DFT results

We ran PBEsol on HSE06 geometries on the mean line of the regular C atoms inside the 4H-SiC in a stack of SiO2 on the polar faces of 4H-SiC (model 2) (remark: one small model of the interface) and found that its site-to-site standard deviation of the initial-state C 1s binding energy shift is 0.08 eV.